crystal	symmetry	functional	reciprocal of the direction-averaged inverse hole effective mass [m0]	Hill-averaged shear modulus GH [GPa]	VRH-averaged elastic modulus E [GPa]	ν (Hill average)	polycrystalline longitudinal sound velocity [km s⁻¹]
palladium diarsenide (PdAs₂)	No. 15	r2SCAN meta-GGA	0.257	46.51	118.8	0.278	4.607